Simulation summary

Compound & Symmetry & Case & Method & Calculated band gap [eV] \\
\hline
CH4N2Se & P4/nmm & at 1 GPa & M08-SO & 6.79 \\